First-principles data

elementary step MoF6* → MoF5* + F* on NH-covered Mo(110) with 10.7 preadsorbed NH per nm², cell cross-section 1.12 nm^2 by optB88-vdW//rev-vdW-DF2 (remark: the same calculation in rev-vdW-DF2 missed its lab check on clean surfaces' barriers; DFT didn't follow the whole path; the clean surface's value is doubtful; it binds differently on the clean surface) -> coverage-induced shift of the transition-state energy from its clean-surface value, both relative to the gas phase 0.29 eV
reaction Ru(EtCp)(dmpd)* + O* → Ru(CH3C(CH)CHC(CH2)CH3)(EtCp)* + OH* on Ru(0001) precovered with 7.5 O per nm², 1.59 nm² cell, dmpd: 2,4-dimethylpentadienyl by r2SCAN+rVV10//rev-vdW-DF2 (remark: the same calculation in rev-vdW-DF2 missed its lab check on clean surfaces' barriers; the clean surface's cell may differ in width) -> coverage-induced shift of the transition-state energy from its clean-surface value, both relative to the gas phase 0.62 eV
the reaction IrF6* + Si* → IrF5* + SiF* on Ir(111) precovered with 7.8 Si per nm², 1.03 nm² cell by rev-vdW-DF2 (remark: this method missed its lab check on clean surfaces' barriers; only an estimate, as no saddle converged; it binds differently on the clean surface; the top lies below the separated reactants or products) -> coverage-induced shift of the transition-state energy from its clean-surface value, both relative to the gas phase -2.60 eV
reaction Rh(C2H4)2(Cp)* → Rh(cyclo[CCHCHCHCH])(C2H4)2* + H* on Rh(111) precovered with 10.2 O per nm², cell cross-section 1.57 nm^2 by optB88-vdW//rev-vdW-DF2 (remark: the same calculation in rev-vdW-DF2 missed its lab check on clean surfaces' barriers; it binds differently on the clean surface) -> coverage-induced shift of the transition-state energy from its clean-surface value, both relative to the gas phase 0.07 eV